First-principles data

When monoclinic Cu3Na2O4 (C2/m, No. 12) is calculated with HSE, the calculated band gap is 2.65 eV.
When trigonal Zr5ScLiS8 (P3_1, No. 144) is calculated with r²SCAN, the density is 4.56 g/cm³, the energy above competing phases is 16 meV/atom, the cohesive energy is 5.72 eV/atom and the states at Fermi level is 0.08 per eV per atom.
We ran r²SCAN on monoclinic CaNF (C2/m, No. 12) and found that its largest atomic moment is 0.33 μB and its magnetisation is 0.00 T.
We ran r²SCAN on monoclinic CuGe2O5 (P2/m, No. 10) and found that its largest atomic moment is 0.64 μB, its magnetisation is 0.00 T and its lead of parallel spins over the best other order is -6 meV per magnetic atom.
We ran HSE on orthorhombic Mg3Cs2Te4 (Ibam, No. 72) and found that its calculated band gap is 3.40 eV.
When orthorhombic MnMgKF6 (Cccm, No. 66) is calculated with HSE, the mean altermagnetic splitting in HSE06 is 0.100 eV.
When the (210) surface of FeCoP (Pnma) is calculated with r²SCAN, the surface energy is 1.65 J/m².
We ran GGA-PBEsol on orthorhombic Nb2TiS4 (Pnnm, No. 58) and found that its shear modulus is 84 GPa and its Young's modulus is 203 GPa.
We ran r²SCAN on the (210) surface of Ti4MnIn3 (P4/mmm) and found that its surface energy is 1.57 J/m².
We ran r²SCAN on tetragonal Mn2TiN (I4/mmm, No. 139) and found that its largest atomic moment is 3.83 μB, its magnetisation is 0.00 T, its size of the spin polarisation at Fermi level is 0.00 % and its lead of parallel spins over the best other order is -242 meV per magnetic atom.
When Ba4Sm4Zn4Mn2Fe2O21 (P-4m2) is calculated with r²SCANh, the volume is 12.7 Å³ per atom.
We ran r²SCAN on monoclinic Sc3CuO5 (P2_1/m, No. 11) and found that its formation energy is -3.21 eV per atom.
When orthorhombic CdTeO2F2 (011) (Cmcm, No. 63) is calculated with r²SCAN, the surface energy is 0.46 J/m².
When monoclinic Al7Co2Fe5 (P2/m, No. 10) is calculated with r²SCAN, the density is 5.70 g/cm³, the energy above competing phases is 40 meV/atom, the cohesive energy is 4.42 eV/atom and the states at Fermi level is 0.21 per eV per atom.
When BaRuO4 (I41/amd) is calculated with HSE, the calculated least direct gap is 2.32 eV.
We ran r²SCAN+U, by a search for non-collinear orders on tetragonal Fe3Ba2NaO7 (P-42_1m, No. 113) and found that its net moment with spins free to turn is 0.00 μB per formula unit.
We ran r²SCAN, quasi-harmonic to first order on hexagonal V3NaO6 (P6_3/m, No. 176) and found that its mean linear thermal expansion at 300 K by r2SCAN is 10.0 10⁻⁶/K, its mean linear thermal expansion from 300 to 1000 K by r2SCAN is 11.7 10⁻⁶/K, its mean Grüneisen parameter at 300 K by r2SCAN is 1.64 and its thermal pressure coefficient at 300 K by r2SCAN is 5.01 MPa/K.
When the (01-13) surface of Nb4V3Mn11 (P-3m1) is calculated with r²SCAN, the surface energy is 2.34 J/m².
We ran r²SCAN+rVV10 on tetragonal BaC2 (I4/mmm, No. 139) and found that its density is 3.92 g/cm³, its energy above competing phases is 66 meV/atom and its cohesive energy is 5.96 eV/atom. Measurements on it find a density of 3.9 g/cm³ (X-ray density).
We ran r²SCAN on monoclinic Al4BeMgSi2N8 (Pm, No. 6) and found that its density is 3.23 g/cm³ and its cohesive energy is 5.70 eV/atom.
When cubic TcCd6O8 (Fm-3m, No. 225) is calculated with r²SCAN, the density is 7.34 g/cm³, the energy above competing phases is 20 meV/atom and the cohesive energy is 3.68 eV/atom.
We ran r²SCAN on monoclinic Ag2Pd5Si3 (P2_1/m, No. 11) and found that its volume is 14.9 Å³ per atom.
When triclinic TiTl4O4 (P-1, No. 2) is calculated with r²SCAN+rVV10, the volume is 19.7 Å³ per atom.
We ran HSE on tetragonal TaAlMnO6 (P4_2nm, No. 102) and found that its calculated band gap is 2.47 eV.
When hexagonal Co2SbTe (P-6m2, No. 187) is calculated with r²SCAN, the bulk modulus is 87 GPa.
We ran r²SCAN+U on Lu2NiO5 (C2/m) and found that its volume is 11.8 Å³ per atom.
We ran r²SCAN+rVV10 on triclinic InCu5Te4 (P1, No. 1) and found that its volume is 23.2 Å³ per atom.
When trigonal MnBaO2 (P3_121, No. 152) is calculated with r²SCAN+U, the formation energy is -2.46 eV per atom.
We ran r²SCAN+U on tetragonal Ti2CrO6 (P4_2/mnm, No. 136) and found that its density is 4.44 g/cm³ and its energy above competing phases is 52 meV/atom.
When monoclinic La3O4 (C2/m, No. 12) is calculated with r²SCAN, the magnetic moment is 0.00 μB per atom.
We ran r²SCAN on monoclinic RuScAg2O5 (C2/m, No. 12) and found that its largest atomic moment is 1.38 μB, its magnetisation is 0.10 T and its size of the spin polarisation at Fermi level is 78 %.
We ran r²SCAN on orthorhombic Ni2CoMnGe2 (Pmma, No. 51) and found that its formation energy is -0.17 eV per atom.